DFT results

When the (110) facet of Cr3B2 (P4/mbm, No. 127) (Cr-terminated, with 2 Cr beneath) is calculated with r2SCAN, the work function is 5.0 eV. We ran r2SCAN on the (110) surface of Ca2RhCuIn (Imm2) (ending in half a plane of In over Ca) and found that its work function is 3.1 eV. We ran r2SCAN on the (100) facet of CoCu3Al4 (P4/mmm, No. 123) (terminated by 4 Al, with CoCu3 beneath) and found that its work function is 4.3 eV. We ran r2SCAN on the (101) facet of Sc3C4 (P4/mnc, No. 128) (ScC-terminated, with ScC and C beneath) and found that its work function is 3.1 eV. When the (001) facet of Ca2Fe9O13 (C2/m, No. 12) (terminated by half a plane of O, with Fe beneath) is calculated with r2SCAN, the work function is 4.5 eV. We ran r2SCAN on the (10-11) surface of Ba3Mn2WO9 (P-3m1) (ending in BaO over MnO2) and found that its work function is 3.0 eV. We ran r2SCAN on the (10-11) facet of Ag4SnP10 (R3m, No. 160) (AgP3-terminated, with 3 P beneath) and found that its work function is 5.5 eV. We ran r2SCAN+rVV10 on the (301) surface of Ca8Sb5Te (I-4) (ending in Ca over Sb) and found that its work function is 3.5 eV. We ran r2SCAN on the (100) facet of skutterudite BaRu4Sb12 (terminated by 4 Sb, with 4 Ru beneath) and found that its work function is 4.6 eV. When the (001) facet of NdCoGe3 (I4mm, No. 107) (terminated by 2 Ge, with Co beneath) is calculated with r2SCAN, the work function is 4.2 eV. We ran r2SCAN on the (101) facet of GdPd2Si (Pnma, No. 62) (Gd-terminated, with Gd and Pd2Si beneath) and found that its work function is 3.0 eV. We ran r2SCAN on the (0001) facet of ThCoSn (P-62m, No. 189) (Th3Co-terminated, with Co2Sn3 beneath) and found that its work function is 3.2 eV. We ran r2SCAN on the (100) facet of TiCuGa2 (P4/mmm, No. 123) (TiGa-terminated, with CuGa beneath) and found that its work function is 4.1 eV. When the (100) facet of Ti5Mn4Fe (P4/mmm, No. 123) (terminated by 5 Ti, with Mn4Fe beneath) is calculated with r2SCAN, the work function is 3.6 eV. We ran r2SCAN on the (100) facet of TmAl2 (Fd-3m, No. 227) (Tm-terminated, with 2 Al beneath) and found that its work function is 3.1 eV. We ran r2SCAN on the (311) facet of TaV4W (F-43m, No. 216) (W-terminated, with 3 V beneath) and found that its work function is 4.2 eV. When the (111) facet of Cu2MnAl Heusler alloy (terminated by half a plane of Mn, with Cu beneath) is calculated with r2SCAN, the work function is 3.9 eV. We ran r2SCAN on the (111) facet of FeSi-type ZrSb (terminated by half a plane of Sb, with 3 Zr beneath) and found that its work function is 3.8 eV. We ran r2SCAN on the (10-10) facet of YbAgSi (P-62m, No. 189) (YbAgSi-terminated, with Ag beneath) and found that its work function is 3.6 eV. When the (110) facet of SmOs4B4 (P4_2/n, No. 86) (terminated by half a plane of Sm, with B beneath) is calculated with r2SCAN, the work function is 3.4 eV. When the (100) surface of Sc2GaGe (Amm2) (ending in ScGe over ScGa) is calculated with r2SCAN, the work function is 3.8 eV. We ran r2SCAN on the (013) facet of CrAl2 (Pnma, No. 62) (CrAl2-terminated, with CrAl2 beneath) and found that its work function is 4.3 eV. We ran r2SCAN on the (001) facet of NiTiVS4 (Imma, No. 74) (Ti2S4-terminated, with Ni beneath) and found that its work function is 5.3 eV. We ran r2SCAN on the (001) facet of Y11In6Ge4 (I4/mmm, No. 139) (terminated by 4 Y, with Y4In4Ge4 beneath) and found that its work function is 2.7 eV.